We ran PBE+U+D3(BJ) on AgCu3O2 (space group R-3m) and found that its lowest ω_opt(Γ) (< 0 if imaginary) is 61.63 cm-1.
When hexagonal delafossite ScCuO2 (biaxial ε∥ = -1.2%, (10-10) plane) is calculated with DFT (r2SCAN), the lowest ω_opt(Γ) (< 0 if imaginary) is 45.64 cm-1.
We ran rigid-ion Morse (force field) on MgZnSi2O6 (space group Cm) and found that its lowest ω_opt(Γ) (< 0 if imaginary) is -164.1 cm-1.
When Mg2CdZnO4 (space group P3m1) (+2.25% shear strain between [1-100] and [0001]) is calculated with MACE-MPA-0 (machine-learned potential), the lowest ω_opt(Γ) (< 0 if imaginary) is 52.45 cm-1.
We ran DFT (PBE) on Ba2SrO3 (space group P-3m1) (pressure: 1 GPa) and found that its lowest ω_opt(Γ) (< 0 if imaginary) is 57.99 cm-1 and its ⟨ε∞⟩ is 4.159.
We ran WC on PbCd2SSe2 (space group P-3m1) (biaxial ε∥ = +1.2%, (0001) plane) and found that its lowest ω_opt(Γ) (< 0 if imaginary) is 62.43 cm-1.
We ran rigid-ion Morse (force field) on MgZnO2 (space group Pmn21) (under uniaxial strain of -0.8% in the [001] direction) and found that its lowest ω_opt(Γ) (< 0 if imaginary) is 70.62 cm-1.
We ran rev-vdW-DF2 on MoSeTe (space group P63mc) (at 4 GPa) and found that its lowest ω_opt(Γ) (< 0 if imaginary) is 37.20 cm-1.
We ran DFT (PBE) on Ba2SnTiO6 (space group Fm-3m) (-1% biaxial strain in the (001) plane) and found that its lowest ω_opt(Γ) (< 0 if imaginary) is 106.2 cm-1, its ⟨ε∞⟩ is 5.301, its orientationally averaged refractive index in the long-wavelength limit is 2.302 and its double refraction (ne − no) is -0.002.
When Ti2AlAs3 (space group P-6m2) is calculated with PET-OMat-S (machine-learned potential), the lowest ω_opt(Γ) (< 0 if imaginary) is 85.24 cm-1.
We ran DFT (PBE) on NaAgS (space group I4/mmm) and found that its lowest ω_opt(Γ) (< 0 if imaginary) is 15.48 cm-1.
We ran DFT (PBEsol) on alpha-LiAlO2 ([0001] axis strained by +1%, remaining dimensions unchanged) and found that its lowest ω_opt(Γ) (< 0 if imaginary) is 244.0 cm-1.
We ran SevenNet-0 (machine-learned potential) on InNi2Sb (space group P-6m2) and found that its lowest ω_opt(Γ) (< 0 if imaginary) is 107.1 cm-1.
When Zn2SeS (space group P3m1) (under uniaxial strain of +2% in the [11-20] direction) is calculated with r2SCAN+D3(BJ)-ATM, the lowest ω_opt(Γ) (< 0 if imaginary) is 46.09 cm-1, the ⟨ε∞⟩ is 5.842 and the orientationally averaged refractive index in the long-wavelength limit is 2.417.
We ran vdW-DF-cx on BN (space group Fmm2) (under uniaxial strain of -2% in the [010] direction) and found that its lowest ω_opt(Γ) (< 0 if imaginary) is 701.8 cm-1.
When Rb2TaNbS6 (space group Fm-3m) is calculated with DFT (PBE), the lowest ω_opt(Γ) (< 0 if imaginary) is -110.6 cm-1.